[r2SCAN+U] hexagonal elpasolite Cs2NaCrF6: other spins edge below the valence band top = 2.24 eV, other spins edge above the conduction band bottom = 0.86 eV
[r2SCAN+U] Cs2NaCrO4 in P21: other spins edge below the valence band top = 2.40 eV, other spins edge above the conduction band bottom = 0.82 eV
[r2SCAN+U] Ba2Ti2F11 in P3_221, #154: other spins edge below the valence band top = 4.17 eV, other spins edge above the conduction band bottom = 1.34 eV
[r2SCAN+U+rVV10] Rb2MnPdBr6 in Fm-3m, #225: other spins edge below the valence band top = 0.35 eV, other spins edge above the conduction band bottom = 3.21 eV
[r2SCAN+U] Li3Co3(PO4)4 in P1, #1: other spins edge below the valence band top = 0.03 eV, other spins edge above the conduction band bottom = 0.38 eV
[r2SCAN+U] Tl2PbNp3O12 in C2/m: other spins edge below the valence band top = 0.07 eV, other spins edge above the conduction band bottom = 0.01 eV
[r2SCAN+rVV10] C8H2Cu2N12O in C2/c, #15: other spins edge below the valence band top = 0.41 eV, other spins edge above the conduction band bottom = 3.22 eV
[r2SCAN+U] Ag2CuCoF6 in P21/c: other spins edge below the valence band top = 0.68 eV, other spins edge above the conduction band bottom = 0.96 eV
[r2SCAN+U] K2LiVF6 in Fm-3m, #225: other spins edge below the valence band top = 3.34 eV, other spins edge above the conduction band bottom = 1.24 eV
[r2SCAN+U] CaFePuO6 in P-31c, #163: other spins edge below the valence band top = 0.32 eV, other spins edge above the conduction band bottom = 0.21 eV
[r²SCAN] Na2PdIrF8 in P-1: other spins edge below the valence band top = 0.01 eV, other spins edge above the conduction band bottom = 0.98 eV
[r2SCAN+U] Ni5O6 in C2/m: other spins edge below the valence band top = 0.22 eV, other spins edge above the conduction band bottom = 0.07 eV
[r2SCAN+U] TlCeSn2Br8 in P2/m: other spins edge below the valence band top = 0.14 eV, other spins edge above the conduction band bottom = 0.48 eV
[r2SCAN+U+rVV10] TlCu(CO3)(OH) in P6_3/m, #176: other spins edge below the valence band top = 0.20 eV, other spins edge above the conduction band bottom = 1.09 eV
[r2SCAN+U] NpPuO4 in R-3m, #166: other spins edge below the valence band top = 1.64 eV, other spins edge above the conduction band bottom = 0.89 eV
[r2SCAN+U] VBO3 in P2_1/m, #11: other spins edge below the valence band top = 1.62 eV, other spins edge above the conduction band bottom = 1.23 eV
[r2SCAN+U] Yb2Co3O8 in C2, #5: other spins edge below the valence band top = 0.12 eV, other spins edge above the conduction band bottom = 1.03 eV
[r2SCAN+U] Cs2NaNpF6 in Fm-3m: other spins edge below the valence band top = 5.01 eV, other spins edge above the conduction band bottom = 0.14 eV
[r²SCAN] Cs5PaF9 in Cmc2_1, #36: other spins edge below the valence band top = 4.88 eV, other spins edge above the conduction band bottom = 0.48 eV
[r2SCAN+rVV10] CsCeSiSe4 in P2_12_12_1, #19: other spins edge below the valence band top = 1.08 eV, other spins edge above the conduction band bottom = 0.69 eV
[r²SCAN] RaAm(CO3)2F in R-3m: other spins edge below the valence band top = 1.02 eV, other spins edge above the conduction band bottom = 2.57 eV
[r2SCAN+U] CeMoO4Br in Pc, #7: other spins edge below the valence band top = 0.81 eV, other spins edge above the conduction band bottom = 0.00 eV
[r2SCAN+rVV10] K2NbBr6 in P21/c: other spins edge below the valence band top = 1.85 eV, other spins edge above the conduction band bottom = 0.47 eV
[r2SCAN+U+rVV10] C8H8Cu3Na2O16 in P-1, #2: other spins edge below the valence band top = 0.48 eV, other spins edge above the conduction band bottom = 0.00 eV